{"formula": "aqueous [Ni(C10H12N2O8)(OH)]³⁻", "case": "octahedral, triplet, ligand bound by 2 amine N and 3 carboxyl O; ligand, in any protonation state: ethylenediaminetetraacetate", "xc": "B3LYP-D4/C-PCM with 12 explicit outer waters", "average distance from nickel to the coordinated carboxyl oxygen [Å]": 2.093, "mean coordination bond length ⟨Ni–N(amine)⟩ [Å]": 2.168, "mean Ni–OH bond distance [Å]": 2.020, "number of hydrogen bonds accepted from the solute by outer-shell water molecules": 1, "number of H-bonds accepted by the solute from the outer waters": 12}